compound & symmetry & case & theory & remark & result & lab value \\
\hline
CdAsP & C2 & - & r2SCAN meta-GGA & - & m$_{e}$* 0.28 m_0 & - \\
MnFeCoSn & Pmmm & - & r2SCAN meta-GGA & doubtful & Hill shear modulus 64.72 GPa; VRH-averaged elastic modulus E 163.5 GPa; Poisson's ratio (Hill) 0.263; longitudinal sound velocity v$_{l}$ (polycrystalline) 4.899 km/s; polycrystalline transverse sound velocity 2.778 km/s; Debye temperature from elastic constants 379.1 K & - \\
BiSeCl & P2$_{1}$/m & - & rVV10 & - & ⟨d⟩ from the Bi site to its 6 NNs 2.933 Å & - \\
TiRuFeGe & F$\bar{4}$3m & - & HSE06 hybrid DFT & without LO-TO splitting & highest optical phonon frequency at Γ 286 cm-1 & - \\
Ca$_{2}$O$_{5}$I & C2 & - & r2SCAN+D3(BJ)-ATM & - & volume per atom 16 A^3/atom & - \\
YBr$_{3}$ & C2/m & - & HSE06+D3 & - & crystal density 3.732 g/cm³; mean nearest-neighbor separation 2.794 Å; length of lattice vector a 7.151 Å; unit-cell parameter b 12.36 Å; c 7.024 Å; conventional unit cell angle β 109.6 degrees & YBr3 (FeCl3 type, R-3): density 3.95 g/cm³ \\
Zr$_{3}$S$_{2}$Se$_{4}$ & P$\bar{3}$m1 & -2% biaxial strain in the (0001) plane & r2SCAN+D3(BJ) & - & E$_{strained}$ − E$_{unstrained}$ 9.562 meV per atom; average in-plane stress (tensile positive) -3.221 GPa & - \\
ordered Ge$_{0.25}$Si$_{0.75}$ & P$\bar{4}$m2 & +2.4% uniaxial strain along [100], other dimensions held & DFT (PBEsol) & - & calculated minimum direct band gap 0.285 eV & - \\
LaTaO$_{4}$ & I4$_{1}$/amd & - & HSE06 hybrid DFT & - & calculated E$_{gap}$ 6.1 eV & - \\
ScAl2Ga2N5 & R3m & - & DFT-LDA & - & harmonic mean of the directional hole effective masses 0.744 m_0 & - \\
Ag2HgSiS4 & I-42m & - & HSE06 hybrid DFT & - & calculated minimum direct band gap 1.695 eV & - \\
ordered Sc$_{0.2}$In$_{0.6}$Ga$_{0.2}$N & R3m & - & DFT (PBEsol) & - & frequency of the lowest Γ-point optical mode (negative values denote imaginary frequencies) 53.03 cm-1 & - \\
Ba$_{2}$SrAs$_{2}$ & P$\bar{3}$m1 & -1.5% biaxial strain in the (0001) plane & DFT-LDA & - & calculated minimum direct band gap 0.463 eV & - \\
TiNiAl & P6$_{3}$/mmc & - & MACE-MPA-0 (machine-learned potential) & - & frequency of the lowest Γ-point optical mode (negative values denote imaginary frequencies) 95.25 cm-1 & - \\
IrAlO$_{4}$ & I4$_{1}$md & - & DFT (PBEsol) & - & bulk modulus B 252 GPa & - \\
ScAlPAs & R3m & -0.5% biaxial strain in the (11-20) plane & r2SCAN meta-GGA & without LO-TO splitting & highest optical phonon frequency at Γ 425 cm-1 & - \\
Ti$_{3}$Pd & I4/mmm & - & r2SCAN meta-GGA & - & out-of-plane (c-axis) ρλ product 18.02 10⁻¹⁶ Ω m² & - \\
RbSc$_{2}$Cl$_{7}$ & Cmmm & +3% biaxial strain in the (001) plane, other dimensions held & GW (G₀W₀@HSE06) & - & calculated minimum direct band gap 5.514 eV & - \\
ordered Ta$_{0.5}$Nb$_{0.5}$N & Fmmm & - & HSE06 hybrid DFT & doubtful: the cell and its end members may not have kept one structure & ΔE$_{mix}$ vs. Pm$\bar{3}$m NbN and Pm$\bar{3}$m TaN -14.68 meV per atom & - \\
half-Heusler HfRhAs & - & - & DD-r2SCANH & - & calculated E$_{gap}$ 1.0 eV & - \\
Ga2Se2S & Cm & - & DFT (PBEsol) & - & Hill shear modulus 14.62 GPa; VRH-averaged elastic modulus E 35.90 GPa; frequency of the highest optical mode at Γ in the computed cell 362.7 cm-1; ΔE$_{mix}$ vs. Cm Ga$_{2}$S$_{3}$ and Cm Ga$_{2}$Se$_{3}$ 6.754 meV per atom; Poisson's ratio (Hill) 0.227; longitudinal sound velocity v$_{l}$ (polycrystalline) 3.112 km/s & - \\
LaLuScAg$_{3}$ & I4/mmm & - & r2SCAN meta-GGA & - & frequency of the lowest Γ-point optical mode (negative values denote imaginary frequencies) 30.14 cm-1 & - \\
IrPtAg$_{2}$Cu$_{6}$ & Pm & - & PET-OMat-S (machine-learned potential) & - & volume per atom 14 A^3/atom & - \\
HfTiGe & I4/mmm & - & HSE06 hybrid DFT & - & calculated E$_{gap}$ 0.0 eV & - \\